First-principles data

* amorphous InGaZnO4, In atom (bonded to 6 O; to 5 O without the defect; 3.35 Å from the defect) at an O vacancy (charge +2; the missing O was bonded to 3 In and 1 Zn; nearest metals Zn at 1.7 Å, In at 2.2 Å, In at 2.3 Å, Ga at 3.1 Å and Ga at 3.3 Å): LAK on r²SCAN geometries (remark: such values missed their lab check, which had only other elements; a learned potential made the glass; includes a lasting rearrangement of the glass) QCC C_Q for In-115 207 MHz